DFT results

At the PBEsol level, substitutional Se on the As site in In3AsSb2 (P-3m1, no. 164) (substitution level 1/4) shows a substitution energy of -0.9 eV.
At the PET-OMat-S (machine-learned potential) level, substitutional Zn on the Ga site in ordered Ga0.25Al0.75 (C2/m, no. 12) (substitution level 1/9) shows a substitution energy of 0.0 eV.
According to PBEsol, substitutional P on the S site (next to 2 Hg and 2 Mn) in MnHg2S3 (I-4m2, no. 119) (substitution level 1/12) has a substitution energy of 1.2 eV.
According to PBE, substitutional Ge on the Si site (5-fold site) in CaIn2Si2 (P2, no. 3) (substitution level 1/12) (remark: doubtful: it includes the strain energy of another functional's geometry) has a substitution energy of -0.4 eV.
At the r2SCAN+rVV10 level, substitutional P on the Te site (site 1 of 2) in Cu2CdGeTe4 (C2, no. 5) (doped at 1 in 20, biaxially strained by +0.75% in the (110) plane) (remark: doubtful: it includes the strain energy of another functional's geometry) shows a substitution energy of 0.7 eV.
According to r2SCAN, substitutional As on the Te site in ordered CdSe0.5Te0.5 (P3m1, no. 156) (substitution level 1/9) (remark: doubtful: it includes the strain energy of another functional's geometry) has a substitution energy of 1.5 eV.
At the MACE-MPA-0 (machine-learned potential) level, substitutional Ga on the Al site (site 3 of 3) in ZrAl3 (C2/m, no. 12) (substitution level 1/24) shows a substitution energy of 0.0 eV.
At the PBE level, Zr substituting for Nb in HfNbCN (R3m) (1 in 7) (remark: doubtful: it includes the strain energy of another functional's geometry) shows a substitution energy of -1.1 eV.